First-principles data

compound, symmetry, theory, remark, result
monoclinic HgPuO4, "P2_1/c, No. 14", DFT (r2SCAN), -, valence-band effective DOS at 300 K 2.3e+20 cm⁻³; spacing between the uppermost valence band and the next one of like spin 0.00 eV; energy separation between the spin-up and spin-down valence-band maxima 0.47 eV
triclinic ZnInAlTeSe3, "P1, No. 1", r2SCAN+rVV10, -, bandgap pressure coefficient α_P 17.6 meV/GPa; computed band gap volume deformation potential -0.71 eV; computed logarithmic volume derivative of the minimum direct bandgap -0.71 eV; modulus of hydrostatic compression 40.3 GPa
triclinic C28H30N4O4, "P-1, No. 2", r2SCAN+rVV10, -, formation energy from the elements -0.2 eV per atom
Lu5Zr3Ni16As12, P-62m, DFT (r2SCAN), -, formation energy from the elements -0.8 eV per atom
cubic Pd7Ga, "Fm-3m, No. 225", DFT (r2SCAN), "metallic, and in good metals electrons carry most of the heat", electronic thermal conductivity κ_e at 300 K estimated using the Wiedemann-Franz law 32 W/(m·K); bulk-to-shear modulus ratio 4.03; v_l 4.61 km/s; transverse sound velocity 1.99 km/s; average sound speed v_avg 2.25 km/s; θ_D 273 K; minimum lattice thermal conductivity 0.79 W/(m·K)
AsOCl, C2, r2SCAN+rVV10, -, effective mass m_n* for electrons 6° away from [10−1] 0.45 mₑ; electron effective mass along [010] 1.7 mₑ; effective mass m_n* for electrons 25° away from [101] 3.8 mₑ
BaLa3Ti4O12, P1, r2SCAN+U, -, Ba 5p electron count per atom (filled states) 5.8; VBM-referenced center of mass of the occupied Ba 5p partial DOS -12.97 eV; La 5d electron count per atom (filled states) 1.1; VBM-referenced center of mass of the occupied La 5d partial DOS -5.36 eV; La 4f electron count per atom (filled states) 0.2; VBM-referenced center of mass of the occupied La 4f partial DOS -4.36 eV
K2TlTeS, P21/m, hybrid DFT (HSE06), -, computed SOC-corrected band gap 0.00 eV
rhombohedral Fe(H2PO2)3, "R-3, No. 148", r2SCAN+rVV10, -, 11 component of the elastic stiffness tensor in Voigt notation 30.4 GPa; 12 component of the elastic stiffness tensor in Voigt notation 7.9 GPa; 13 component of the elastic stiffness tensor in Voigt notation 13.6 GPa; 33 component of the elastic stiffness tensor in Voigt notation 148 GPa; 44 component of the elastic stiffness tensor in Voigt notation 23.2 GPa; 14 component of the elastic stiffness tensor in Voigt notation -2.3 GPa
monoclinic AgMo3O6(PO4)2, "P2_1/m, No. 11", r2SCAN+U, -, G-modulus 24.5 GPa; tensile modulus 65.2 GPa; Poisson's ratio 0.33; density 4.41 g/cm3; modulus of hydrostatic compression 57.5 GPa; A_U 6.5
La2AuAl3, Fmmm, DFT (r2SCAN), -, product of resistivity and electron mean free path along the least favourable axis 34.7 ×10⁻¹⁶ Ω m²
rhombohedral CaAl2GeO6, "R-3, No. 148", DFT (r2SCAN), -, Al 3p electron count per atom (filled states) 0.6; VBM-referenced center of mass of the occupied Al 3p partial DOS -3.13 eV; Ge 4s electron count per atom (filled states) 0.6; VBM-referenced center of mass of the occupied Ge 4s partial DOS -6.83 eV; Ge 4p electron count per atom (filled states) 1.0; VBM-referenced center of mass of the occupied Ge 4p partial DOS -3.90 eV